Calculated properties

According to GGA-PBEsol, Nb1 Pt5 Ta3 in Imm2 has a density of states within about 0.4 eV of the Fermi level of 0.880 states/eV per atom and an energy of mixing from Ta4Pt5 and Nb4Pt5 in the I4/mmm structure of -1.903 meV/atom. At the r²SCAN level, Au2 Ba1 Ga1 Ge1 in I-4m2 shows a density of states within about 0.4 eV of the Fermi level of 0.444 states/eV per atom. According to r2SCAN+SOC, Vac<sub>Ge</sub><sup>0</sup> in Ge1 Nb2 in I4/mcm (24-atom host supercell) has a density of states within about 0.4 eV of the Fermi level of 0.729 states/eV per atom. At the HSE level, As1 Pd8 V2 in P-1 shows a density of states within about 0.4 eV of the Fermi level of 0.383 states/eV per atom. At the rVV10 level, Br<sub>S</sub> (site 2 of 7) in S7 Se1 Ta1 W3 in Cm (1 of 14 replaced) (remark: doubtful: the average over energy may be far from the value at the Fermi level itself, and can even change the other way) shows a density of states within about 0.4 eV of the Fermi level of 0.255 states/eV per atom. At the r²SCAN level, As substituting for Se in Cu2PdGeSe4 in I-42m (1 in 16) shows a density of states within about 0.4 eV of the Fermi level of 0.523 states/eV per atom. At the optPBE-vdW level, Cu substituting for Ni in UNi4Zn in F-43m (1 in 16) shows a density of states within about 0.4 eV of the Fermi level of 1.646 states/eV per atom. According to GGA-PBEsol, Co<sub>Pd</sub> in Pd2 Sn3 Y3 in P31m (1 of 6 replaced) has a density of states within about 0.4 eV of the Fermi level of 0.485 states/eV per atom. According to vdW-DF-cx, Bi1 Mg1 O6 Rh2 in R3 (remark: doubtful: the average over energy may be far from the value at the Fermi level itself, and can even change the other way) has a density of states within about 0.4 eV of the Fermi level of 0.304 states/eV per atom. According to GGA-PBEsol, Sb<sub>Si</sub><sup>0</sup> in Ni9 Sb2 Si1 in P4/mmm (48-atom host supercell) has a density of states within about 0.4 eV of the Fermi level of 0.691 states/eV per atom. According to r2SCAN+SOC, La3Y5S8 in R-3m has a density of states within about 0.4 eV of the Fermi level of 0.481 states/eV per atom. According to GGA-PBEsol, a neutral Ru vacancy (next to 12 Mn, 3 Nb and 1 Ru) in NbMn8Ru3 in P3m1 (36-atom cell) has a density of states within about 0.4 eV of the Fermi level of 1.161 states/eV per atom. At the GGA-PBEsol level, Cr2HfZrN4 in R3m shows a density of states within about 0.4 eV of the Fermi level of 0.330 states/eV per atom, a spin polarisation near the Fermi level of -8.47 % and a largest spin moment on one atom of 2.197 μB. According to HSEsol, a neutral Pt vacancy (next to 4 Au and 8 Pt) in Pt3Au in Pmmm (32-atom cell) has a density of states within about 0.4 eV of the Fermi level of 0.877 states/eV per atom. At the r2SCAN+SOC level, Cl<sub>P</sub> in Ca1 Cu2 P2 in I4/mmm (1 of 18 replaced) shows a density of states within about 0.4 eV of the Fermi level of 0.262 states/eV per atom. According to rev-vdW-DF2, a neutral Si vacancy (site 4 of 4) in Zr3NbSi4C8 in Pm (32-atom cell) (remark: doubtful: the average over energy may be far from the value at the Fermi level itself, and can even change the other way) has a density of states within about 0.4 eV of the Fermi level of 0.223 states/eV per atom. At the WC level, Ba3 Nb2 O9 Sn1 in P-3m1 shows a density of states within about 0.4 eV of the Fermi level of 0.285 states/eV per atom. According to TM, N<sub>i</sub><sup>0</sup> in Au1 La2 Mg4 Pd1 in Amm2 (32-atom host supercell) has a density of states within about 0.4 eV of the Fermi level of 0.597 states/eV per atom. At the HSEsol level, Rh3IrGe4 in Pm shows a density of states within about 0.4 eV of the Fermi level of 0.361 states/eV per atom. At the GGA-PBEsol level, Cu<sub>Au</sub> (site 2 of 2) in Au (gold) in C2/m (1 of 27 replaced) (remark: doubtful) shows a density of states within about 0.4 eV of the Fermi level of 0.251 states/eV per atom. At the r²SCAN level, Ge<sub>Cu</sub> in L12 PdCu<sub>3</sub> (1 of 24 replaced) shows a density of states within about 0.4 eV of the Fermi level of 0.283 states/eV per atom. According to HISS, Zr substituting for Nb (site 3 of 4) in Ta2Nb4As3P3 in P1 (1 in 16) has a density of states within about 0.4 eV of the Fermi level of 0.165 states/eV per atom. At the r2SCAN+rVV10 level, Vac<sub>Ga</sub><sup>0</sup> (7-fold site) in Ga7 Ni3 in Im-3m (40-atom host supercell) shows a density of states within about 0.4 eV of the Fermi level of 0.294 states/eV per atom. At the GGA-PBEsol level, Ti2MoBi in P4/mmm shows a density of states within about 0.4 eV of the Fermi level of 0.766 states/eV per atom.